First-principles data

indium gallium zinc oxide in P2/m, no. 10, complex formed by a Ga monovacancy and Al replacing Ga, Ga and Zn ordered in rows, charge -2, spin 1/2, about Cs symmetry, nucleus: Zn with 5 O at 1.99 to 2.08 Å, 2.08 Å from the atom with the most spin, mean of 2 alike by PBEsol on HSE06 geometries (remark: the isotropic part lacks core polarization) => a_iso(⁶⁷Zn) -9.87 MHz, ⁶⁷Zn anisotropic hyperfine constant b (A∥ = a + 2b) -0.64 MHz
adlayer of MoCp on Si-terminated Mo3Si(110), slab cell with a surface area of 1.35 nm² by RPBE//rev-vdW-DF2 (remark: not checked against measurements; a forced packing, past saturation) => integral formation energy per adsorbate at 5.2 nm⁻², Mo(s)/CH4(g)/H2(g) references 7.44 eV
electron-impact fragmentation of AlCl3(NH3) gas into the cation AlCl2(NH3)⁺ and the atomic anion Cl⁻ by r2SCAN-D4//ωB97X-D3(BJ) (remark: not checked against measurements) => reaction threshold energy from thermochemistry at 0 K 7.91 eV
H_i defect in amorphous In-Ga-Zn oxide, cation ratio In:Ga:Zn = 2:2:1, N = 168 atoms, sample 8 by DD-PBE0 + transition-state theory with r2SCAN prefactors (remark: a learned potential made the glass; the activation energy is too high, to judge by measurements) => base-10 logarithm of the defect diffusivity in cm²/s at 100 °C in the +1 charge state -18.5, base-10 logarithm of the defect diffusivity in cm²/s at 200 °C in the +1 charge state -14.8, base-10 logarithm of the defect diffusivity in cm²/s at 300 °C in the +1 charge state -12.3, base-10 logarithm of the defect diffusivity in cm²/s at 400 °C in the +1 charge state -10.6
C dangling bond with three Si neighbors and an added F atom near the polar 4H-SiC/SiO2 interface, 1.0 Å inside 4H-SiC from interface 2, SiO2/4H-SiC on the (000-1) C face by HSE06 (remark: one site in one model) => net spin moment of the cell at charge 0 0.00 Bohr magnetons, shortest interatomic distance from the F atom to a bonded neighbour, C, charge state 0 1.423 Å, intrinsic atomic orbital (IAO) partial charge of F in charge state 0 -0.32 e
GaMgY in P-62m, no. 189, r2SCAN lattice parameters and atomic positions by r2SCAN + Boltzmann transport with a constant mean free path (remark: this method missed its lab check; the mean Hall coefficient's sign depends on the scattering that is assumed; the bands' parts of the mean Hall coefficient nearly cancel, so unequal scattering could change even its sign; so anisotropic that a polycrystal's value can lie far from the mean) => 295 K ordinary Hall coeff. (low field, B along a, − for electrons, + for holes) -75.3 ×10⁻¹⁰ m³/C, low-field ordinary R_H (295 K, H ∥ c) 93.3 ×10⁻¹⁰ m³/C, ordinary Hall effect (OHE) coefficient averaged over orientations at 295 K (weak field, negative for electrons) -19.1 ×10⁻¹⁰ m³/C
amorphous In-Ga oxide (In:Ga = 2:1), O atom (bonded to 2 In and 1 Ga; 3.46 Å from the defect) at interstitial H (charge +1; as a hydroxyl; nearest metals Ga at 2.4 Å, In at 2.4 Å, Ga at 2.6 Å, Ga at 2.6 Å and In at 2.8 Å) by LAK on r2SCAN geometries (remark: such values missed their lab check; a learned potential made the glass; includes a lasting rearrangement of the glass) => C_Q(¹⁷O) 4.87 MHz
Al(hfac) adsorbed on Ir(111), hfac: hexafluoroacetylacetonate by RPBE//rev-vdW-DF2 (remark: the same calculation in rev-vdW-DF2 missed its lab check) => ΔE_form, energy zero set by solid Al and H2O, CH4, HF and H2 gases 9.68 eV
O on N's site in a stack of monoclinic HfO2(010) between TiN(001) electrodes, in the electrode's outer plane at interface 1, at a site bonded to 5 Ti, 9.4×10¹³ per cm² by HSE06 (remark: one site in one model; only its sign was checked against measurements) => electron barrier shift (positive for an increase in effective work function) -0.07 eV
the aqueous cleavage of the Si-O bond of Si(OH)F2-OH by water, 3 further explicit waters, in pure water, associative path by ωB97M-V/SMD//B3LYP-D4 (remark: this method missed its lab check) => E_elec(RC) rel. to isolated reactants -43.2 kJ mol⁻¹, TS1 electronic energy relative to the free reactants (Si-O bond forms) -29.7 kJ mol⁻¹, electronic energy ΔE of the addition intermediate referenced to the free reactants -36.3 kJ mol⁻¹, E_elec of transition state TS2 (Si–O cleavage with 2-fold H transfer) relative to the sum of the isolated reactant energies 21.2 kJ mol⁻¹, electronic energy of the product complex relative to the isolated reactants -43.3 kJ mol⁻¹
MgAl2O4 spinel in Fd-3m, Be on Al's site, with the pure elements as reservoirs by rev-vdW-DF2 with HSE06 band edges (remark: not checked against measurements) => formation energy ΔE_f with the Fermi level at the center of the bandgap 2.88 eV, equilibrium charge state for a mid-gap Fermi level -1 e
Si at the coincidence interface of Ir(111) with Ta-terminated WC-type TaN(0001), substituting on the most open Ir site, one solute atom per 1.02 nm², matched at 16:13 surface cells, rotated by 13.9°, TaN strained by 2.7% and 2.7% by r²SCAN (remark: not checked against measurements; an idealized interface, with no sites tried inside the TaN) => ΔE_seg (bulk Ir substitutional reference, negative = exothermic segregation) -0.12 eV
the reaction cyclo[C(CCH2)CHCHCHCH]* → cyclo[C(C)CHCHCHCH]* + CH2* on Ni-terminated δ-Ni2Si(100) (axes b < a < c) by optB88-vdW//rev-vdW-DF2 (remark: the same calculation in rev-vdW-DF2 missed its lab check) => E_TS − E_IS, with the adsorbed reactant as initial state 1.33 eV, apparent activation energy relative to the gas-phase reactant -1.47 eV
isolated system of one neutral titanium atom and one neutral indium atom, most stable electronic state found, E = 0 for the dissociated atoms by scalar-relativistic PBE0 (remark: not checked against measurements) => E_int at R = 2 Å 2.096 eV, E_int at R = 2.2 Å 0.074 eV, E_int at R = 2.4 Å -0.802 eV
mono-Cl-terminated Ge(100)-(2×1) (one Cl bonded to each dimer atom), etch step (*Ge)GeCl3 → *GeCl + GeCl2(g) (GeCl2 leaving; once the site has reacted with 2 HCl), 1.28 nm² slab cell by r2SCAN+rVV10 (remark: this method missed its lab check on desorption; includes the strain of a crowded layer) => reaction energy with the separated products as the final state 0.66 eV, E_des(product) 0.43 eV
α-quartz silicon dioxide, C interstitial, charge 0, C1 symmetry, local vibrational mode: the highest of 2, mainly a stretch of O-C by RPBE at r2SCAN's lattice (remark: its lab check passed, but had no case like this) => harmonic vibrational frequency 1622 cm^-1
isolated Cu adatom at the A step of stepped Co(0001) (square microfacet) by RPBE (remark: the same calculation in r2SCAN+rVV10 missed its lab check on metal adatoms) => adatom binding energy at the foot of the step, relative to the free atom (negative if bound) -3.033 eV
atomic O adsorbed on fluorinated monoclinic ZrO2(-111), with 18.0 F per nm², surface coverage 0.75 /nm² by r2SCAN+rVV10 (remark: the surface is metastable, as it has a lower form; a bond of the surface opens) => E_def(surface) 1.87 eV, interaction term of the adsorption energy, with adsorbate and surface in their deformed geometries -3.60 eV, nonlocal vdW term of the adsorption energy -0.06 eV, change in zero-point vibrational energy on adsorption 0.09 eV, largest harmonic wavenumber of the adsorbed species 891 cm^-1
tetragonal (P42/nmc) phase of ZrO2 with cation-site La on 6.25% of cation sites and anion-site H on 3.12% of anion sites, stress-free, Zr30La2O62H2 SQS supercell, one configuration by LDA (remark: the same calculation in r2SCAN+rVV10 missed its lab check) => average low-frequency dielectric constant at constant strain 40.0, lowest principal static dielectric constant at constant strain 23.0, median principal value of the static relative permittivity tensor, constant strain 43.8, maximum principal value of the clamped static dielectric tensor (constant strain) 53.1
TiRe in Pm-3m by r²SCAN (remark: not checked against measurements) => Ti s contribution to the projected density of states at the Fermi level 9 %, Ti p-state weight in the summed PDOS at E_F 4 %, Ti d-state weight in the summed PDOS at E_F 37 %, Re s contribution to the projected density of states at the Fermi level 3 %, Re p-state weight in the summed PDOS at E_F 6 %, Re d-state weight in the summed PDOS at E_F 42 %
amorphous mixed oxide of indium, gallium and zinc in the atomic proportions 1:3:2, O atom (bonded to 3 Ga and 1 Zn; 3.53 Å from the defect) at interstitial H (charge -1; as a hydroxyl; nearest metals Zn at 2.6 Å, Ga at 2.6 Å, Ga at 2.7 Å, In at 3.3 Å and In at 3.3 Å) by HSE06 on r2SCAN geometries (remark: such values missed their lab check; a learned potential made the glass; metals trap two of the electrons, and in HSE06 such forms are almost never as stable as charge +1) => C_Q(¹⁷O) -2.07 MHz
β-Ga2O3 in C2/m, F on O's site, threefold (two octahedral Ga neighbors) O site, charge +1, no free-carrier scattering, 1e20 defects/cm³ by HSE06 (partly with r2SCAN force constants) + T-matrix and Boltzmann transport (remark: the same calculation in r2SCAN missed its lab check on dopants that give free carriers; the defect's scattering is probably a little low; the longest shear waves are probably too slow) => avg. phonon-defect relaxation rate 1/τ_def (f = 1 THz) 0.088 ns⁻¹
copper in Fm-3m, no. 225, free-standing (100) slab, 0.18 nm thick,, 1 monolayer, 300 K, transport along [001] by RPBE on rescaled r2SCAN geometries (remark: not checked against measurements) => G_ball/W 3.10 G₀/nm, specific ballistic conductance G_b/A 1.31 ×10¹⁵ S/m², ballistic conductance per unit area relative to bulk 1.25, fraction of bulk conductivity at the same constant scattering time 1.32
SiH3F adspecies on the Si termination of Mo5Si3(110) by detailed balance with unit sticking on r2SCAN+rVV10//rev-vdW-DF2 (remark: the same calculation in rev-vdW-DF2 missed its lab check on binding energies) => log10 k_des(200 °C) in s⁻¹ 1.8, log10 k_des(300 °C) in s⁻¹ 4.3, log10 k_des(400 °C) in s⁻¹ 6.1